When interstitial O in hexagonal La2O3 (P-3m1) (net spin 0 μB at charge 0 and 1 μB at charge -1, in a metastable form at charge -1) is calculated with DFT (r2SCAN) (remark: one charge is never the lowest (negative U); depends on the cell's size; the host also self-traps holes; such energies were too low in their lab check), the vertical emission energy for recombination of a valence band hole with the defect in charge state -1 is 3.30 eV.

When substitutional Ir on the Zr site (Ir$_\text{Zr}$) in monoclinic ZrO$_2$ (spin state with total moment 4 μB for defect charge +3 and 3 μB for defect charge +2) is calculated with HISS (remark: the spin is unsure; such values missed their lab check), the classical (Franck-Condon) emission energy for radiative electron capture at charge +3 is 4.01 eV.

When the O-H pair (O$_\text{C}$–H$_\text{i}$) in 4H-SiC (at the h site of C, total magnetic moment 0 μ_B for q = +3 and 1 μ_B for q = +2) is calculated with hybrid DFT (HSE06) (remark: one charge is never the lowest (negative U); the pair isn't bound at some charges; such energies were too low in their lab check), the classical (Franck-Condon) emission energy for radiative electron capture at charge +3 is 1.02 eV, the vertical absorption energy for exciting an electron from the defect at charge +2 to the conduction band is 2.61 eV, the vertical emission energy for recombination of a valence band hole with the defect in charge state +2 is 0.53 eV and the vertical optical ionization energy, hole to the valence band, initial charge state +3 is 2.12 eV.

We ran DFT (r2SCAN) on substitutional Cu on the Al site (Cu$_\text{Al}$) in rhombohedral LaAlO$_3$ (No. 167) (spin state with total moment 0 μB for defect charge +2 and 1 μB for defect charge +1) (remark: the spin is unsure; one charge would lose its carrier to a band; such energies were too low in their lab check) and found that its classical (Franck-Condon) emission energy for radiative electron capture at charge +2 is 3.77 eV and its vertical optical ionization energy, hole to the valence band, initial charge state +2 is 0.62 eV.

We ran DD-r2SCAN on Cr on Si's site in Si2N2O (Cmc21) (net spin 1 μB at charge +1 and 2 μB at charge 0) (remark: such values missed their lab check) and found that its classical (Franck-Condon) emission energy for radiative electron capture at charge +1 is 6.07 eV, its vertical absorption energy for exciting an electron from the defect at charge 0 to the conduction band is 7.74 eV, its vertical emission energy for recombination of a valence band hole with the defect in charge state 0 is 0.30 eV and its vertical optical ionization energy, hole to the valence band, initial charge state +1 is 1.97 eV.

We ran HISS on substitutional Rh on the In site (Rh$_\text{In}$) in c-In$_2$O$_3$ (In sublattice position coordinated by 6 O atoms, mean separation 2.18 Å, total spin magnetization 2 μB (charge state +2), 1 μB (charge state +1)) (remark: such values missed their lab check) and found that its classical (Franck-Condon) emission energy for radiative electron capture at charge +2 is 1.94 eV.

When the Si-Zn pair (Si$_\text{Ga}$–Zn$_\text{Ga}$) in InGaZnO$_4$ (No. 10) (no cation disorder, net spin moment per supercell 1 μB in charge state +1 and 0 μB in charge state 0) is calculated with DD-r2SCAN (remark: such values missed their lab check), the classical (Franck-Condon) emission energy for radiative electron capture at charge +1 is 1.83 eV, the vertical absorption energy for exciting an electron from the defect at charge 0 to the conduction band is 4.01 eV, the vertical emission energy for recombination of a valence band hole with the defect in charge state 0 is 0.07 eV and the vertical optical ionization energy, hole to the valence band, initial charge state +1 is 2.25 eV.

We ran DD-r2SCAN on the Ca-P pair (Ca$_\text{Ga}$–P$_\text{N}$) in GaN (net magnetization 0 μB (q = +3), 1 μB (q = +2), metastable geometry for q = +3) (remark: it has rearranged away from the named sites; one charge is never the lowest (negative U); the same atoms are lower as another defect; such values missed their lab check) and found that its classical (Franck-Condon) emission energy for radiative electron capture at charge +3 is 2.82 eV and its vertical optical ionization energy, hole to the valence band, initial charge state +3 is 0.87 eV.

When the Si-vacancy pair (Si$_\text{Hf}$–Vac$_\text{O}$) in monoclinic HfO$_2$ (O sublattice position coordinated by 3 Hf atoms, mean separation 2.08 Å, total spin magnetization 0 μB (charge state +2), 1 μB (charge state +1)) is calculated with HISS (remark: one charge is never the lowest (negative U); the host also self-traps holes; such values missed their lab check), the vertical emission energy for recombination of a valence band hole with the defect in charge state +1 is 3.37 eV and the vertical optical ionization energy, hole to the valence band, initial charge state +2 is 6.31 eV.

We ran HISS on Al on Zr's site in HfZrO4 (Pc) (net spin 1 μB at charge 0 and 0 μB at charge -1) (remark: the same atoms are lower as another defect; such values missed their lab check) and found that its classical (Franck-Condon) emission energy for radiative electron capture at charge 0 is 3.27 eV and its vertical absorption energy for exciting an electron from the defect at charge -1 to the conduction band is 6.47 eV.

When As on N's site in wurtzite AlN (P63mc) (net spin 2 μB at charge +2 and 1 μB at charge +1) is calculated with hybrid DFT (HSE06) (remark: the spin is unsure; such energies were too low in their lab check), the classical (Franck-Condon) emission energy for radiative electron capture at charge +2 is 4.27 eV and the vertical optical ionization energy, hole to the valence band, initial charge state +2 is 1.32 eV.

When substitutional Ni on the Ti site (Ni$_\text{Ti}$) in rutile TiO$_2$ (spin state with total moment 1 μB for defect charge +1 and 0 μB for defect charge 0) is calculated with HISS (remark: one charge is never the lowest (negative U); the spin is unsure; the same atoms are lower as another defect; a lower electronic state was found; depends on the cell's size; such values missed their lab check), the classical (Franck-Condon) emission energy for radiative electron capture at charge +1 is 2.11 eV.

We ran DFT (r2SCAN) on a vacancy of Si in ZrSiO4 (I41/amd) (net spin 1 μB at charge -1 and 0 μB at charge -2, in a metastable form at charge -2) (remark: one charge is never the lowest (negative U); such energies were too low in their lab check) and found that its classical (Franck-Condon) emission energy for radiative electron capture at charge -1 is 0.87 eV, its vertical absorption energy for exciting an electron from the defect at charge -2 to the conduction band is 4.36 eV, its vertical emission energy for recombination of a valence band hole with the defect in charge state -2 is 0.87 eV and its vertical optical ionization energy, hole to the valence band, initial charge state -1 is 4.37 eV.

We ran DD-r2SCAN on a vacancy of Si next to interstitial H in β-Si3N4 (P63/m) (net spin 0 μB at charge -1 and 1 μB at charge -2, in a metastable form at charge -1) (remark: a lower electronic state was found; one charge is never the lowest (negative U); such values missed their lab check) and found that its classical (Franck-Condon) emission energy for radiative electron capture at charge -1 is 5.65 eV, its vertical absorption energy for exciting an electron from the defect at charge -2 to the conduction band is 6.58 eV, its vertical emission energy for recombination of a valence band hole with the defect in charge state -2 is 0.37 eV and its vertical optical ionization energy, hole to the valence band, initial charge state -1 is 1.30 eV.

When N on O's site next to a vacancy of O in α-Al2O3 (R-3c) (net spin 1 μB at charge +2 and 0 μB at charge +1, in a metastable form at charge +2) is calculated with hybrid DFT (HSE06) (remark: such energies were too low in their lab check), the classical (Franck-Condon) emission energy for radiative electron capture at charge +2 is 4.88 eV, the vertical absorption energy for exciting an electron from the defect at charge +1 to the conduction band is 7.89 eV, the vertical emission energy for recombination of a valence band hole with the defect in charge state +1 is 0.22 eV and the vertical optical ionization energy, hole to the valence band, initial charge state +2 is 3.23 eV.

We ran DD-r2SCAN on substitutional P on the S site (P$_\text{S}$) in zinc blende ZnS (No. 216) (spin state with total moment 0 μB for defect charge +3 and 1 μB for defect charge +2) (remark: it has rearranged away from the named sites; one charge is never the lowest (negative U); such values missed their lab check) and found that its classical (Franck-Condon) emission energy for radiative electron capture at charge +3 is 1.35 eV and its vertical optical ionization energy, hole to the valence band, initial charge state +3 is 2.59 eV.